rev-vdW-DF2 predicts that Sn in place of one Si atom 4.4 Å below the Si-terminated tetragonal MoSi2(112) surface has a height of Sn above the clean surface's top atoms of -4.27 Å, a displacement of Sn from the lattice site of 0.09 Å, a distance from Sn to the nearest Mo of 2.67 Å, a distance from Sn to the nearest Si of 2.69 Å, a Bader charge of Sn of 0.21 e and a largest displacement of a host atom of 0.22 Å.
ωB97M-V//ωB97X-D3(BJ) predicts that gaseous AlCl3(NH3) (name: amminetrichloroaluminium) (remark: not checked against measurements) has a vertical ionization energy of 10.97 eV, an adiabatic ionization energy of 10.30 eV, a vertical electron affinity of 0.04 eV, an adiabatic electron affinity of 0.22 eV and an anion vertical detachment energy of 0.28 eV.
rev-vdW-DF2 gives adsorption of H2S on Ta-terminated θ-TaN(0001) (bare) (coverage 1.12 per nm², intact) (remark: the surface is metastable, as it has a lower form; at best metastable, as a reacted form is lower in r2SCAN+rVV10) a shortest bond from adsorbate S to surface Ta of 2.48 Å.
HSE06 on r²SCAN geometries gives an O atom (bonded to 4 In; 3.98 Å from the defect) (the higher in coupling of 2 such) at an O vacancy holding two H (charge +2; as one H on metal and a hydroxyl; the missing O was bonded to 1 In and 2 Ga; nearest metals Ga at 1.7 Å, Ga at 2.2 Å, In at 2.4 Å, In at 3.2 Å and Ga at 3.4 Å) in amorphous In-Ga oxide (In:Ga = 3:1) (remark: such values missed their lab check; a learned potential made the glass; includes a lasting rearrangement of the glass) a quadrupole coupling C_Q of ¹⁷O of 3.00 MHz.
ωB97M-V/SMD//B3LYP-D4 predicts that the eighth transition state in the aqueous cleavage of the Si-N bond of Si(NH2)2F-NHSiH3 (a cluster model of silicon nitride) by F⁻ (6 further explicit waters, etchant at 1 mol/L, associative path; at this point: H transfer) has a Si-N Wiberg bond order (bond to the leaving group) of 0.39, an intrinsic atomic orbital charge on the central Si of 1.81 e and an intrinsic atomic orbital charge on the leaving N of -0.94 e.
r²SCAN gives an interstitial N atom in tetragonal ordered Ge0.25Si0.75 (space group #115) (an ordered alloy) (remark: the spin is unsure; a lower state may be missing) a unpaired electrons (charge +1) of 0.0, a unpaired electrons (charge 0) of 1, a unpaired electrons (charge -1) of 0.0 and a local moment on the N atom (charge 0, in its PAW sphere) of 0.02 μB.
HSE06 on r²SCAN geometries predicts that an H atom (of a hydroxyl; nearest O at 0.991 and 1.81 Å; its O has Zn at 2.04 Å (which has 5 O), Zn at 2.05 Å (4 O), In at 2.14 Å (5 O)) at interstitial H (charge +1; as a hydroxyl; nearest metals In at 2.5 Å, Zn at 2.5 Å, Zn at 2.5 Å, Zn at 2.7 Å and In at 2.8 Å) in amorphous phase of In-Ga-Zn-O with 1:1:4 cation stoichiometry (remark: such values missed their lab check, which had only other elements; a learned potential made the glass; includes a lasting rearrangement of the glass) has a quadrupole coupling C_Q of ²H of 0.217 MHz and a field-gradient asymmetry η of 0.08.
LAK + Boltzmann transport with a constant mean free path gives monoclinic Co-Al compound Co2Al9 (space group #14) (r2SCAN structure, axes a < b < c) (remark: not checked against measurements) a transverse orbital magnetoresistance Δρ/ρ (averaged over three axes, with field times mean free path at 100 T nm) of 3.0 %, a transverse orbital magnetoresistance Δρ/ρ (averaged over three axes, with field times mean free path at 1000 T nm) of 64 %, a longitudinal orbital magnetoresistance Δρ/ρ (averaged over three axes, with field times mean free path at 100 T nm) of 1.5 % and a longitudinal orbital magnetoresistance Δρ/ρ (averaged over three axes, with field times mean free path at 1000 T nm) of 29 %.